DFT results

anisotropic Eliashberg theory in r2SCAN run on Ba2 Ga3 Zn5 [#38], spin-orbit: if heavy finished: r2SCAN superconducting critical temperature from the anisotropic Eliashberg equations with any spin–orbit coupling (SOC) correction applied = 1.5 K
anisotropic Eliashberg theory in r2SCAN run on Nb3 Ti1 [#71], spin-orbit: if heavy finished: r2SCAN superconducting critical temperature from the anisotropic Eliashberg equations with any spin–orbit coupling (SOC) correction applied = 19.2 K
anisotropic Eliashberg theory in r2SCAN run on B5 C1 Mg3 [#187], spin-orbit: if heavy finished: r2SCAN superconducting critical temperature from the anisotropic Eliashberg equations with any spin–orbit coupling (SOC) correction applied = 25.1 K
anisotropic Eliashberg theory in r2SCAN run on H2 Li1 Pd1 [#123], spin-orbit: if heavy finished: r2SCAN superconducting critical temperature from the anisotropic Eliashberg equations with any spin–orbit coupling (SOC) correction applied = 5.4 K
anisotropic Eliashberg theory in r2SCAN run on Sc2 Si3 [#43] finished: r2SCAN superconducting critical temperature from the anisotropic Eliashberg equations with any spin–orbit coupling (SOC) correction applied = 0.2 K
anisotropic Eliashberg theory in r2SCAN run on Cu finished: r2SCAN superconducting critical temperature from the anisotropic Eliashberg equations with any spin–orbit coupling (SOC) correction applied = 0.0 K
anisotropic Eliashberg theory in r2SCAN run on B2 FeSi finished: r2SCAN superconducting critical temperature from the anisotropic Eliashberg equations with any spin–orbit coupling (SOC) correction applied = 0.0 K
anisotropic Eliashberg theory in r2SCAN run on β-MoB, spin-orbit: if heavy finished: r2SCAN superconducting critical temperature from the anisotropic Eliashberg equations with any spin–orbit coupling (SOC) correction applied = 4.8 K
anisotropic Eliashberg theory in r2SCAN run on B2 Be1 Sc1 [#63], spin-orbit: if heavy finished: r2SCAN superconducting critical temperature from the anisotropic Eliashberg equations with any spin–orbit coupling (SOC) correction applied = 0.0 K
anisotropic Eliashberg theory in r2SCAN run on B1 Li1 [#166], spin-orbit: if heavy finished: r2SCAN superconducting critical temperature from the anisotropic Eliashberg equations with any spin–orbit coupling (SOC) correction applied = 20.3 K
anisotropic Eliashberg theory in r2SCAN run on B4 Li2 Mg1 [#166], spin-orbit: if heavy finished: r2SCAN superconducting critical temperature from the anisotropic Eliashberg equations with any spin–orbit coupling (SOC) correction applied = 32.8 K
anisotropic Eliashberg theory in r2SCAN run on O7 Sc8 [#225], spin-orbit: if heavy finished: r2SCAN superconducting critical temperature from the anisotropic Eliashberg equations with any spin–orbit coupling (SOC) correction applied = 32.2 K
anisotropic Eliashberg theory in r2SCAN run on Li1 Nb1 Pd1 Ti1 [#129], spin-orbit: if heavy finished: r2SCAN superconducting critical temperature from the anisotropic Eliashberg equations with any spin–orbit coupling (SOC) correction applied = 2.6 K
anisotropic Eliashberg theory in r2SCAN run on VSi2 [Fddd], spin-orbit: if heavy finished: r2SCAN superconducting critical temperature from the anisotropic Eliashberg equations with any spin–orbit coupling (SOC) correction applied = 0.0 K
anisotropic Eliashberg theory in r2SCAN run on Mo1 Nb3 Ti1 V7 [#160], spin-orbit: if heavy finished: r2SCAN superconducting critical temperature from the anisotropic Eliashberg equations with any spin–orbit coupling (SOC) correction applied = 8.8 K
anisotropic Eliashberg theory in r2SCAN run on ordered Na0.5Li0.5C6 [#71], spin-orbit: if heavy finished: r2SCAN superconducting critical temperature from the anisotropic Eliashberg equations with any spin–orbit coupling (SOC) correction applied = 2.0 K